LiAlO2 in P41212 by DFT-r2SCAN -> lattice thermal conductivity in its best direction at 300 K by the Boltzmann equation in r2SCAN 21.61 W/(m K)
antifluorite beryllium carbide by DFT-r2SCAN -> lattice thermal conductivity in its best direction at 300 K by the Boltzmann equation in r2SCAN 108.89 W/(m K)
Zn2HgTe3 in #44, temperature: 300 by DFT-r2SCAN -> lattice thermal conductivity in its best direction at 300 K by the Boltzmann equation in r2SCAN 2.60 W/(m K), mean lattice thermal conductivity with one isotope of each element at 300 K by the Boltzmann equation in r2SCAN 2.25 W/(m K), share of the heat-carrying phonons' scattering that is by four-phonon collisions at 300 K by the Boltzmann equation in r2SCAN 25.6 %, free path beyond which half of the heat is carried at 300 K by the Boltzmann equation in r2SCAN 90.9 nm, lattice thermal conductivity along a at 300 K by the Boltzmann equation in r2SCAN 2.01 W/(m K), lattice thermal conductivity along b at 300 K by the Boltzmann equation in r2SCAN 2.60 W/(m K)
In5As3S3 in Pmm2 by r2SCAN+rVV10 -> lattice thermal conductivity in its best direction at 300 K by the Boltzmann equation in r2SCAN 6.33 W/(m K)
Mg2SbN3 in #12, temperature: 300 by DFT-r2SCAN -> lattice thermal conductivity in its best direction at 300 K by the Boltzmann equation in r2SCAN 14.90 W/(m K), mean lattice thermal conductivity with one isotope of each element at 300 K by the Boltzmann equation in r2SCAN 14.29 W/(m K), share of the heat-carrying phonons' scattering that is by four-phonon collisions at 300 K by the Boltzmann equation in r2SCAN 3.8 %, free path beyond which half of the heat is carried at 300 K by the Boltzmann equation in r2SCAN 88.1 nm, lattice thermal conductivity along a at 300 K by the Boltzmann equation in r2SCAN 14.88 W/(m K), lattice thermal conductivity along b at 300 K by the Boltzmann equation in r2SCAN 14.49 W/(m K)
chalcopyrite silver indium telluride by r2SCAN+rVV10 -> lattice thermal conductivity in its best direction at 300 K by the Boltzmann equation in r2SCAN 1.65 W/(m K)
M'-yttrium tantalate in #13 by DFT-r2SCAN -> lattice thermal conductivity in its best direction at 300 K by the Boltzmann equation in r2SCAN 7.92 W/(m K)
ZnBeSi2As4 in #82 by DFT-r2SCAN -> lattice thermal conductivity in its best direction at 300 K by the Boltzmann equation in r2SCAN 40.39 W/(m K)
ZnCaO2 in #166 by DFT-r2SCAN -> lattice thermal conductivity in its best direction at 300 K by the Boltzmann equation in r2SCAN 4.45 W/(m K), rise in the lattice thermal conductivity in r2SCAN at 300 K with one isotope of each element 0.71 %
TaTiLuO6 in #14 by DFT-r2SCAN -> lattice thermal conductivity in its best direction at 300 K by the Boltzmann equation in r2SCAN 4.31 W/(m K)
ordered Mg0.75Zn0.25S in #215 by DFT-r2SCAN -> lattice thermal conductivity in its best direction at 300 K by the Boltzmann equation in r2SCAN 17.73 W/(m K)
ScGaO3 in C2/m, temperature: 300 by DFT-r2SCAN -> lattice thermal conductivity in its best direction at 300 K by the Boltzmann equation in r2SCAN 32.49 W/(m K), mean lattice thermal conductivity with one isotope of each element at 300 K by the Boltzmann equation in r2SCAN 22.30 W/(m K), share of the heat-carrying phonons' scattering that is by four-phonon collisions at 300 K by the Boltzmann equation in r2SCAN 3.6 %, free path beyond which half of the heat is carried at 300 K by the Boltzmann equation in r2SCAN 66.3 nm, lattice thermal conductivity along a at 300 K by the Boltzmann equation in r2SCAN 15.76 W/(m K), lattice thermal conductivity along b at 300 K by the Boltzmann equation in r2SCAN 32.49 W/(m K)
wurtzite zinc telluride, temperature: 300 by r2SCAN+rVV10 -> lattice thermal conductivity in its best direction at 300 K by the Boltzmann equation in r2SCAN 17.34 W/(m K), mean lattice thermal conductivity with one isotope of each element at 300 K by the Boltzmann equation in r2SCAN 17.70 W/(m K), share of the heat-carrying phonons' scattering that is by four-phonon collisions at 300 K by the Boltzmann equation in r2SCAN 22.0 %, free path beyond which half of the heat is carried at 300 K by the Boltzmann equation in r2SCAN 331.2 nm, lattice thermal conductivity along a at 300 K by the Boltzmann equation in r2SCAN 16.97 W/(m K), lattice thermal conductivity along b at 300 K by the Boltzmann equation in r2SCAN 16.97 W/(m K) [experiment: ZnTe (F-43m): thermal conductivity 0.18 W/(cm K) (300 K, lattice part)]
CdTbCsSe3 in #63 by DFT-r2SCAN -> lattice thermal conductivity in its best direction at 300 K by the Boltzmann equation in r2SCAN 1.64 W/(m K), rise in the lattice thermal conductivity in r2SCAN at 300 K with one isotope of each element 1.28 %
KSnAs in P63mc by r2SCAN+rVV10 -> lattice thermal conductivity in its best direction at 300 K by the Boltzmann equation in r2SCAN 4.06 W/(m K), rise in the lattice thermal conductivity in r2SCAN with dispersion forces at 300 K with one isotope of each element 1.55 %
CrMn2SbO6 in #146, temperature: 300 by DFT-r2SCAN (remark: without scattering by spins) -> lattice thermal conductivity in its best direction at 300 K by the Boltzmann equation in r2SCAN 9.50 W/(m K), mean lattice thermal conductivity with one isotope of each element at 300 K by the Boltzmann equation in r2SCAN 8.32 W/(m K), lattice thermal conductivity along a at 300 K by the Boltzmann equation in r2SCAN 9.50 W/(m K), lattice thermal conductivity along b at 300 K by the Boltzmann equation in r2SCAN 9.50 W/(m K), lattice thermal conductivity along c at 300 K by the Boltzmann equation in r2SCAN 5.92 W/(m K)
ordered AgAlTe1.5S0.5 in #5 by r2SCAN+rVV10 -> lattice thermal conductivity in its best direction at 300 K by the Boltzmann equation in r2SCAN 1.06 W/(m K)
ordered Ga0.5Al0.5Sb in #160 by DFT-r2SCAN -> lattice thermal conductivity in its best direction at 300 K by the Boltzmann equation in r2SCAN 42.22 W/(m K)
AlCdAgTe3 in #122, temperature: 300 by r2SCAN+rVV10 -> lattice thermal conductivity in its best direction at 300 K by the Boltzmann equation in r2SCAN 1.68 W/(m K), mean lattice thermal conductivity with one isotope of each element at 300 K by the Boltzmann equation in r2SCAN 1.59 W/(m K), share of the heat-carrying phonons' scattering that is by four-phonon collisions at 300 K by the Boltzmann equation in r2SCAN 22.5 %, free path beyond which half of the heat is carried at 300 K by the Boltzmann equation in r2SCAN 115.0 nm, lattice thermal conductivity along a at 300 K by the Boltzmann equation in r2SCAN 1.68 W/(m K), lattice thermal conductivity along b at 300 K by the Boltzmann equation in r2SCAN 1.68 W/(m K)
In4S3 in Pnnm by r2SCAN+rVV10 -> lattice thermal conductivity in its best direction at 300 K by the Boltzmann equation in r2SCAN 1.23 W/(m K)
ZrCuSiAs-type ZnLaAsO in #129 by DFT-r2SCAN -> lattice thermal conductivity in its best direction at 300 K by the Boltzmann equation in r2SCAN 7.63 W/(m K)
ordered SrSe0.75S0.25 in #221, temperature: 300, grain: 20 by r2SCAN+rVV10 -> lattice thermal conductivity in its best direction at 300 K by the Boltzmann equation in r2SCAN 9.89 W/(m K), mean lattice thermal conductivity with one isotope of each element at 300 K by the Boltzmann equation in r2SCAN 10.12 W/(m K), share of the heat-carrying phonons' scattering that is by four-phonon collisions at 300 K by the Boltzmann equation in r2SCAN 10.0 %, free path beyond which half of the heat is carried at 300 K by the Boltzmann equation in r2SCAN 44.2 nm, lattice thermal conductivity along a at 300 K by the Boltzmann equation in r2SCAN 9.89 W/(m K), lattice thermal conductivity along b at 300 K by the Boltzmann equation in r2SCAN 9.89 W/(m K)
CdZn4O5 in I-4m2 by DFT-r2SCAN -> lattice thermal conductivity in its best direction at 300 K by the Boltzmann equation in r2SCAN 18.98 W/(m K)
ordered ZnSe0.75S0.25 in #121, temperature: 300 by r2SCAN+rVV10 -> lattice thermal conductivity in its best direction at 300 K by the Boltzmann equation in r2SCAN 18.36 W/(m K), mean lattice thermal conductivity with one isotope of each element at 300 K by the Boltzmann equation in r2SCAN 18.24 W/(m K), share of the heat-carrying phonons' scattering that is by four-phonon collisions at 300 K by the Boltzmann equation in r2SCAN 15.5 %, free path beyond which half of the heat is carried at 300 K by the Boltzmann equation in r2SCAN 300.7 nm, lattice thermal conductivity along a at 300 K by the Boltzmann equation in r2SCAN 17.08 W/(m K), lattice thermal conductivity along b at 300 K by the Boltzmann equation in r2SCAN 17.08 W/(m K)